Simulation summary

Ba2Sc2O5 in Ima2; DFT (r2SCAN); static dielectric constant: 18.3
Ba2HfTiN4 in P4mm; DFT (r2SCAN); wavenumber of the most intense infrared band: 355 cm-1; integrated IR intensity (strongest peak): 8270 km/mol; sum of infrared (IR) band intensities: 13155 km/mol; wavenumber of the highest-lying longitudinal polar phonon: 825 cm-1